Simulation summary

SiO2 on (111)-oriented Si, Si atom (bonded to 3 Si at 2.36 to 2.37 Å; 0.0 Å from the defect's centre; 0.4 Å into the Si from the interface) at a Si dangling bond (backed by three Si, a centre of the Pb family) (charge -1; 0.4 Å into the Si from the interface) in a stack
functional: r2SCAN ΔSCF on HSE06 geometries
remark: atoms' shifts narrowly missed their lab check; one small model of the interface; the frozen core made Si's shifts 12% too large in test molecules
core-level Si 2p binding-energy shift (relative to the same atom without the defect): -1.52 eV

HfSiO4 on (001)-oriented Si, mean line of the regular Si atoms inside the amorphous HfSiO4 in a stack
functional: HSE06 ΔSCF
remark: one small model of the interface; the frozen core made Si's shifts 12% too large in test molecules; includes this model's interface dipole
core-level Si 2p binding-energy shift (relative to the mean line inside the Si): 3.39 eV

diamond cubic Si, Ge–F defect pair (Ge_Si–F_i), charge +1, atom: Si with 1 F at 1.75 Å, 2 Si at 2.32 Å and 1 Ge at 2.36 Å, 1.7 Å from the defect
functional: r2SCAN ΔSCF
remark: such values missed their lab check; one k-point can split like atoms by about 0.3 eV; the frozen core may make Si's shifts 10 to 20% too large
core-level Si 2p binding-energy shift (relative to the perfect crystal): 1.61 eV
initial-state part of the Si 2p shift (relative to the perfect crystal): 1.49 eV
final-state (screening) part of the Si 2p shift (relative to the perfect crystal): 0.12 eV

SiO2/4H-SiC (polar faces), Si atom (bonded to 1 H at 1.70 Å and 3 C at 1.80 to 1.83 Å; bonded to the added H; 6.1 Å into the 4H-SiC from the interface at the Si face (0001) of 4H-SiC) at interstitial H (charge +1; 4.5 Å into the 4H-SiC from the interface at the Si face (0001) of 4H-SiC) in a stack
functional: r2SCAN ΔSCF on HSE06 geometries
remark: atoms' shifts narrowly missed their lab check; one small model of the interface; the frozen core made Si's shifts 12% too large in test molecules
core-level Si 2p binding-energy shift (relative to the mean line inside the 4H-SiC without the defect): 1.18 eV